First-principles data

Li2NbVSe4 (P-6m2), (11-20) surface, 8.6 Å film by DFT-PBEsol (remark: doubtful) => vacuum work function 4.31 eV
(11-20)-oriented PtPd$_2$Au surface (#12), 5.6 Å film by DFT-PBEsol => vacuum work function 5.26 eV
PtPdTe$_3$S, gold substitutional on platinum in a sheet, 1 in 4 by vdW-DF-cx (remark: doubtful) => vacuum work function 4.45 eV
Sc$_2$HfCu, thin film exposing the (110) face, about 9 Å thick (on the ordered crystal's own axes), with Au for the outermost Cu by HISS => vacuum work function 3.40 eV
(001)-oriented Ca$_2$RhN$_2$ surface (#139), 18.4 Å film by DFT-HSE06 => vacuum work function 2.40 eV
InSb$_2$Se (#160), free-standing 2D crystal, 3 layers by DFT (LDA) (remark: doubtful) => vacuum work function 5.45 eV
(100)-oriented CaMgP surface (#139), 6.1 Å film by DFT-HSE06 => vacuum work function 3.33 eV
(10-10)-oriented Ba$_2$SrSb$_2$ surface (#164), 9.9 Å film by DFT-PBEsol => vacuum work function 3.27 eV
Ti3SiC, (001) film, about 12 Å thick (on the ordered crystal's own axes), with Ta for the outermost Ti by DFT-PBEsol => vacuum work function 4.27 eV
(110)-oriented rocksalt NpTe surface, 10.8 Å film by DFT (LDA) => vacuum work function 3.29 eV
(010)-oriented Co$_2$V$_2$O$_7$ surface (#12), 12.7 Å film by DFT-PBEsol => vacuum work function 5.81 eV
(110)-oriented Pd$_4$Cu$_5$ surface (#139), 11.3 Å film by DFT-HSE06 => vacuum work function 4.64 eV
(110)-oriented Hf$_5$Co$_4$Zn surface (#123), 4.4 Å film by DFT-HSE06 => vacuum work function 4.14 eV
HfSbSe$_4$ (#12), free-standing 2D crystal, 2 layers by r2SCAN-L (remark: doubtful) => vacuum work function 5.65 eV
(101)-oriented Zr$_2$Ta$_2$Rh surface (#139), 13.0 Å film by DFT-HSE06 => vacuum work function 3.02 eV
(010)-oriented Sc$_5$ZrRh$_6$ surface (#65), 6.7 Å film by DFT-r2SCAN => vacuum work function 4.01 eV
LaBr$_2$, sulfur substitutional on bromine in a sheet, 1 in 24 by DFT-PBEsol (remark: doubtful) => vacuum work function 4.05 eV
La2SbO2 (I4/mmm), (101) surface, 11.5 Å film by r2SCAN+SOC (remark: doubtful: the cells may differ in a second way, such as a distortion that only some of them made, so their differences needn't come from the stated change) => vacuum work function 1.95 eV
FeIr$_2$Pt, thin film exposing the (100) face, about 8 Å thick, with Co for the outermost Fe by DFT-HSE06 (remark: doubtful) => vacuum work function 5.20 eV
Ru$_4$RhAl$_5$, thin film exposing the (110) face, about 9 Å thick ({310} on the underlying cubic axes) by DFT-r2SCAN => vacuum work function 4.17 eV
Cu6Zn5Ge (P2/m), (001) surface, 6.4 Å film by DFT-HSE06 => vacuum work function 4.74 eV
(10-10)-oriented Sc$_6$MoAs$_2$ surface (#189), 18.8 Å film by WC => vacuum work function 2.34 eV
Mo$_3$S$_2$Se$_4$, arsenic substitutional on sulfur (site 2 of 2) in a sheet, 25% As by DFT-HSE06 (remark: doubtful) => vacuum work function 5.55 eV
(101)-oriented Hf$_2$IrCo$_2$ surface (#127), 9.1 Å film by optB86b-vdW => vacuum work function 3.94 eV
FeCoNi, thin film exposing the (001) face, about 11 Å thick (on the ordered crystal's own axes) by DFT-HSE06 => vacuum work function 3.92 eV
HfTaS3Se, sheet by r2SCAN+rVV10 (remark: doubtful) => vacuum work function 5.17 eV
(0001)-oriented Fe$_6$Ga surface (#166), 11.4 Å film by DFT-r2SCAN => vacuum work function 3.73 eV
(100)-oriented NiCu$_3$ surface (#139), 8.9 Å film by r2SCAN+rVV10 => vacuum work function 4.79 eV
(010)-oriented IrCo$_5$Al$_6$ surface (#65), 18.2 Å film by DFT-HSE06 => vacuum work function 4.78 eV
(100)-oriented ScZrSi surface (#129), 16.0 Å film by r2SCAN+rVV10 => vacuum work function 3.54 eV
(0001)-oriented NiSe surface (#176), 5.6 Å film by GAM => vacuum work function 4.92 eV
MgPt5Pd2 (I4/mmm), (100) surface, 9.7 Å film by DFT-PBEsol => vacuum work function 5.24 eV